Computed values

crystal	space group	theory	average volume per atom [Å³/atom]
Co2NaRb3F8	No. 164	PBE+U	18.7